Calculated properties

We ran r2SCAN on CoNi$_3$ (space group P6$_3$/mmc) and found that its cell volume per atom is 10.6 Å^3/atom.
We ran r2SCAN on NbCoAl (space group Cmcm) and found that its formation energy is -0.37 eV/atom.
When interstitial H in chalcopyrite CdSiAs2 (space group I-42d) is calculated with the study of a defect (r2SCAN, against HSE06's band edges), the ΔE$_f$ of the defect at midgap under optimal growth conditions for its formation is 1.66 eV.
We ran r2SCAN on zinc-blende CdTe (space group F$\bar{4}$3m) and found that its r2SCAN high-frequency relative permittivity is 7.54. When it is measured, the electronic permittivity is 7.21 (sphalerite).
We ran r2SCAN on SiTeO$_5$ (space group C2/c) and found that its density is 4.50 g/cc, its formation energy ΔE$_{cp}$ relative to the most competing phases is 29 meV atom⁻¹ and its E$_{coh}$ per atom is 4.82 eV/atom.
When the (001) face of MnGa$_2$O$_4$ (space group P4$_1$22) is calculated with r2SCAN+U (remark: may be polar), the surface energy per unit area is 1.32 J/m².
When Sr2Mg12Mn4Rh9Pd8 (space group P-3m1) is calculated with r2SCAN+rVV10, the density is 7.00 g/cc, the formation energy ΔE$_{cp}$ relative to the most competing phases is 36 meV atom⁻¹, the E$_{coh}$ per atom is 4.17 eV/atom and the DOS(E$_F$) is 0.27 per eV per atom.
We ran HSE06 on Cu2RhSiS4 (space group I-42m) and found that its maximum local magnetic moment is 1.68 μB, its saturation magnetization is 0.00 T and its ferromagnetic stabilization energy relative to the lowest competing magnetic order is -75 meV per magnetic atom.
We ran r2SCAN on carbon at an interstitial site (C$_{\mathrm{i}}$) in L12 ErPt$_3$ (remark: 4f moments left out) and found that its C–host binding energy for a single guest atom is -1.18 eV, its partial atomic volume of a single added C atom is 8.4 Å3 and its Δμ$_{tot}$ of the cell upon incorporation of a single C atom is 0.00 μB.
When TcO(PO$_4$) (space group P4/n) is calculated with r2SCAN, the shear modulus G is 30 GPa and the elastic modulus is 72 GPa.
We ran r2SCAN on Mg4Zn3O7 (space group C2/m) and found that its computed bandgap energy is 2.96 eV.
When the (110) face of LiC$_{32}$O$_4$N$_2$H$_{33}$ (space group P1) is calculated with r2SCAN+D4, the surface energy per unit area is 0.11 J/m².